Calculated properties

formula, symmetry, case, method, result, experiment
Fe5Co3PdNi (110), "P4mm, no. 99", 3.8 Å film, DFT-HSE06, net magnetization 2.25 Bohr magnetons per atom, -
MgOsO4 (010), "Cmmm, no. 65", 6.5 Å film, r²SCAN+D3(BJ), surface energy σ 0.96 J/m^2, -
ordered KIn0.5Ga0.5Te2, "I-4, no. 82", -, DFT-HSE06, formation energy -0.79 eV per atom, -
SnP2, Pa-3, -, SG4, density of states within about 0.4 eV of the Fermi energy 0.243 states/eV per atom, -
chalcopyrite CuGaTe2 (110), "I-42d, no. 122", 4.2 Å film, DFT-PBEsol, calculated smallest valence-to-conduction band gap at the same k-point 1.400 eV, "bulk CuGaTe2 (chalcopyrite, I-42d): band gap = 1.23 eV"
Mg2Sc2Ag3, "R-3m, no. 166", -, DFT-r2SCAN, cell parameter a 4.826 angstrom; cell parameter along the c axis 21.36 angstrom; D_calc 5.342 g/cm³; average nearest-neighbor distance 2.742 angstrom; shortest nearest-neighbor distance 2.686 angstrom, -
WPt5Zn4 (101), "P4/mmm, no. 123", 8.3 Å film, DFT-HSE06, calculated electronic band gap 0.00 eV, -
Ni4AgIn, F-43m, "Fe substituting for Ni, 1 in 16", BEEF-vdW, density of states within about 0.4 eV of the Fermi energy 0.973 states/eV per atom; spin polarization near the Fermi level -6.77 %; cell spin magnetic moment 3.568 μB; largest atomic spin magnetic moment 2.606 μB, -
Pd3Ni (0001), "P63/mmc, no. 194", 6.6 Å film, DFT-PBEsol, surface energy σ 1.69 J/m^2, -
Hf3GeCN, P-3m1, -, PET-OMAD-S (machine-learned potential), Hill shear modulus 99.34 GPa; E_VRH 250.9 GPa; elastic constant C11 293.2 GPa; elastic constant C12 102.6 GPa; elastic constant C13 128.5 GPa; elastic constant C33 280.7 GPa, -
MnFe4Ni5, "P4/m, no. 83", -, DFT-PBEsol, density of states within about 0.2 eV of the Fermi energy 0.941 states/eV per atom; spin polarization near the Fermi level 10.79 %; Hill shear modulus 99.75 GPa; E_VRH 252.6 GPa; elastic constant C11 271.9 GPa; elastic constant C12 102.3 GPa, -
PdF4, "I41md, no. 109", "Ir_Pd, 1 in 8", DFT-HSE06, calculated largest energy gap near the Fermi level 1.527 eV; calculated energy gap between occupied and unoccupied states 1.527 eV; cell spin magnetic moment 1 μB; largest atomic spin magnetic moment 0.591 μB, -